Calculations on the ScMn2Ga4 (1 0 1) surface in I4/mmm (11.9 Å film) with PBEsol+DMFT yield a largest lasting moment of a d shell in the paramagnet of 3.626 μB and a largest instantaneous moment of a d shell of 3.759 μB.

With PBEsol+DMFT, we obtain for the TiNbMoZn (1 1 0) surface in P4mm (6.9 Å film) a largest lasting moment of a d shell in the paramagnet of 0.215 μB, a largest instantaneous moment of a d shell of 1.805 μB and a mass enhancement of the quasiparticles of 1.159.

Calculations on YTi2Co3 in P4/mmm with PBEsol+DMFT yield a largest lasting moment of a d shell in the paramagnet of 0.252 μB and a largest instantaneous moment of a d shell of 1.613 μB.

Calculations on Pt substituting for Al in MnAl in Pm-3m (1 in 16) with PBEsol+DMFT yield a largest lasting moment of a d shell in the paramagnet of 2.725 μB and a largest instantaneous moment of a d shell of 3.078 μB.

With PBEsol+DMFT, we obtain for D03 Fe3Ga in Fm-3m a largest lasting moment of a d shell in the paramagnet of 2.270 μB and a largest instantaneous moment of a d shell of 2.571 μB.

Calculations on VPt14Ni in P4/mmm with PBEsol+DMFT yield a largest lasting moment of a d shell in the paramagnet of 0.440 μB and a largest instantaneous moment of a d shell of 1.911 μB.

Calculations on the Ir4Co (0001) surface in R-3m (10.8 Å film) with PBEsol+DMFT yield a largest lasting moment of a d shell in the paramagnet of 0.698 μB, a largest instantaneous moment of a d shell of 1.604 μB and a mass enhancement of the quasiparticles of 1.352.

With PBEsol+DMFT, we obtain for Ca2NiZn7 in C222 a largest lasting moment of a d shell in the paramagnet of 0.060 μB and a largest instantaneous moment of a d shell of 0.888 μB.

Calculations on Cu4GaFe3S8 in C2 with PBEsol+DMFT (remark: not the ground state) yield a largest lasting moment of a d shell in the paramagnet of 3.214 μB and a largest instantaneous moment of a d shell of 3.337 μB.

With PBEsol+DMFT, we obtain for CoCu6 in R-3m a largest lasting moment of a d shell in the paramagnet of 0.975 μB, a largest instantaneous moment of a d shell of 1.640 μB and a mass enhancement of the quasiparticles of 2.383.

Calculations on Nb2Cu3Al in P63/mmc with PBEsol+DMFT yield a largest lasting moment of a d shell in the paramagnet of 0.408 μB and a largest instantaneous moment of a d shell of 1.804 μB.

Calculations on the TiFeCoGa (1 1 0) surface in F-43m (6.1 Å film) with PBEsol+DMFT yield a largest lasting moment of a d shell in the paramagnet of 1.433 μB, a largest instantaneous moment of a d shell of 2.173 μB and a mass enhancement of the quasiparticles of 2.118.